DFT results

Task: estimate the rev-vdW-DF2 result for titanium trialuminide (103) (space group No. 139) (outer planes as cut: Al/Al/Al/Ti at depths of 0.0/0.6/1.1/1.7 Å, axes: 3.8 × 3.8 × 8.6 Å) (remark: not checked against measurements).
Answer: surface energy γ (at mid-range chemical potentials) 1.65 J m⁻², surface energy γ (Al-poor limit) 1.78 J m⁻² and surface energy γ (Al-rich limit) 1.52 J m⁻²

Task: estimate the ωB97M(2)//PBE0-D3(BJ) result for the gas-phase reaction GaCl2(NMe2) → GaCl(NMe2) + Cl (remark: not checked against measurements).
Answer: bond strength as the dissociation enthalpy at T = 298 K 425.3 kJ mol⁻¹

Q: What does RPBE//r²SCAN+rVV10 give for the reaction Ni* + PF3(g) → Ni(PF3)* at a top Ni atom (originally bonded to 5 Cl) on NiCl2(10-14) (1.44 nm² cell) (remark: not checked against measurements)?
A: The energy of reaction for ligand uptake is -0.14 eV.

Q: What does rev-vdW-DF2 give for CH₃CCH adsorbate on Ni-terminated δ-Ni₂Si(100) (lattice axes b < a < c) (remark: this method missed its lab check on binding energies)?
A: The ΔG of adsorption at 200 °C and a pressure of 10 Pa, harmonic adsorbate model is -0.69 eV, the ΔG of adsorption at 300 °C and a pressure of 10 Pa, harmonic adsorbate model is -0.42 eV and the ΔG of adsorption at 400 °C and a pressure of 10 Pa, harmonic adsorbate model is -0.16 eV.

Q: What does transition-state theory on ωB97M-V//r²SCAN+rVV10 give for tricarbonyl(1,3-cyclohexadiene)ruthenium adsorbed on a full inhibitor layer of trimethoxy(propyl)silane (bound by Si(nPr)(OMe)3 + H* → SiC5H13O2* + CH4O; 2.8 per nm²), less one molecule per cell, on amorphous SiO₂ with 4.1 OH per 100 Å² of surface (1.45 nm² surface unit cell, gas-phase pressure of 10 Pa) (remark: not checked against measurements; one patch of a glass that a learned potential made; the slab has a lower form; with estimated vibrations)?
A: The log10 of the equilibrium fractional coverage by the intact molecule at 250 °C, ignoring reactions is -7.6.

Task: estimate the HSE06 on r²SCAN geometries result for a Zn atom (bonded to 4 O; 2.85 Å from the defect) at interstitial H (charge -1; as H on metal; nearest metals In at 1.7 Å, Zn at 2.8 Å, Ga at 3.6 Å and Ga at 3.8 Å) in amorphous InGaZnO₄ with a low mass density of 4.75 g cm⁻³ (remark: such values missed their lab check; a learned potential made the glass; usually not the lowest form at this charge; the sign means little, as η is near 1).
Answer: QCC C_Q for Zn-67 11.7 MHz

Task: estimate the ωB97M-V//ωB97X-D3(BJ) result for gaseous HfI4 (name: hafnium tetraiodide) (remark: not checked against measurements).
Answer: IE_v 9.57 eV, adiabatic IE 9.35 eV and electron affinity (adiabatic) 1.74 eV

Q: What does r²SCAN+rVV10 give for monoclinic (P21/c) Hf0.5Zr0.5O2 with Be on 3.12% of the cation sites and compensating vacancies on 1.56% of the O sites (clamped to the polar phase's (111) plane at -2% biaxial strain, in its own lowest orientation, one quasi-random Zr16Hf15BeO63 cell) (remark: the monoclinic phase is strongly distorted)?
A: The mean Z* of Be is 2.00 e, the mean Z* of Hf is 5.19 e, the mean Z* of Zr is 5.26 e and the mean Z* of O is -2.60 e.

Task: estimate the transition-state theory on HSE06-D3(BJ)//r²SCAN+rVV10 with a CCSD(T) cluster correction result for the etch step (*Ge)2(*GeH)Si(OH) + HCl(g) → (*Ge)2(*GeH)SiCl + H2O(g) (HCl replacing OH) on OH/H-terminated Si₀.₅Ge₀.₅(100) (OH on Si and H on Ge in each dimer, alternating sides of the row) (central Si with r(Si–O) = 1.66 Å and r(Si–Ge) = 2.39, 2.39, 2.46 Å before reaction, scissile bond 1.66 Å, A_cell = 1.22 nm²) (remark: r2SCAN+rVV10 missed its lab check on barriers; one random arrangement of the alloy).
Answer: log10 of the reaction rate per free site in s⁻¹ from the gas phase at 1 Torr and 25 °C -8.7, log10 of the reaction rate per free site in s⁻¹ from the gas phase at 1 Torr and 250 °C -4.0, log10 of the reaction rate per free site in s⁻¹ from the gas phase at 1 Torr and 600 °C -1.4, log10 of the rate constant in s⁻¹ for reaction from the adsorbed state at 25 °C -4.6, log10 of the rate constant in s⁻¹ for reaction from the adsorbed state at 250 °C 2.6 and log10 of the rate constant in s⁻¹ for reaction from the adsorbed state at 600 °C 6.5

Task: estimate the RPBE//rev-vdW-DF2 result for breakdown of Si₃H₈ already adsorbed on Co/Si-terminated CoSi(100) into SiH₃SiH₂* and SiH₃* (remark: an adsorbate has partly split; it probably has a faster way to split).
Answer: activation energy (Ea) relative to the adsorbed reactant state 0.44 eV

Q: What does r²SCAN+rVV10 on r²SCAN geometries give for an extra La atom in OSG (SiCOH) with a CH3:Si ratio of 1:3 (charge state 0, ground-state site in each structural model, averaged over models) (remark: not checked against measurements; the glass is a bond-switching model)?
A: The E_sol vs. bulk La is 0.41 eV and the solution energy relative to a free lanthanum atom is -3.80 eV.

Task: estimate the DD-r²SCAN result for Te on Si's site in diamond cubic Si (space group Fd-3m) (in its lowest form at each charge).
Answer: triply degenerate eigenvalue of the elastic dipole tensor (q = +1, EF = Ev, > 0 for dilatation of the crystal) 7.8 eV

Task: estimate the DD-r²SCAN result for a substitutional copper dopant in germanium (net spin moment: 1 μB for charge -2, 0 μB for charge -3) (remark: such values missed their lab check).
Answer: 0 K emission peak width (FWHM) for capture of a VBM hole by the -3 charge state 0.05 eV

Task: estimate the r²SCAN on r²SCAN+rVV10 geometries result for a free-standing (001) film of 6 cation layers cut from polar orthorhombic (Pca21) HfO2 (polar axis c, 1×2 cell, with 2 × (OH⁻ added on the positive face and H⁺ added on the negative face), doped with 1 Ta for Hf and 1 N for O per 52 Å² cell, dopants in the middle layers) (remark: not checked against measurements).
Answer: solution energy (taking up monoclinic TaON and giving off monoclinic HfO2) 0.507 eV per Ta

Q: What does PBE0-D3(BJ)/SMD//B3LYP-D4 give for H₃PO₄-induced Si–O bond scission in Si(CH₃)(OH)₂–OH (low-k OSG cluster model) in water (3 additional explicit water molecules, 1 M etchant, associative mechanism) (remark: this method missed its lab check; the change with temperature is unreliable)?
A: The log10 of the Eyring rate constant per bond (s⁻¹) at 80 °C and 1 M etchant is 0.7 and the log10 of the Eyring rate constant per bond (s⁻¹) at 160 °C and 1 M etchant is 1.0.

Q: What does DFT (r2SCAN) give for an In atom (bonded to 6 O; 3.72 Å from the defect) at an O vacancy (charge +2; the missing O was bonded to 3 In and 1 Zn; nearest metals In at 2.3 Å, In at 2.4 Å, In at 2.4 Å, Zn at 2.7 Å and Ga at 3.6 Å) in a-In–Ga–Zn–O with cation ratio In:Ga:Zn = 4:1:1 (remark: such values missed their lab check, which had only other elements; a learned potential made the glass; includes a lasting rearrangement of the glass)?
A: The quadrupole coupling constant C_Q of ¹¹⁵In is 217 MHz and the EFG asymmetry parameter η is 0.41.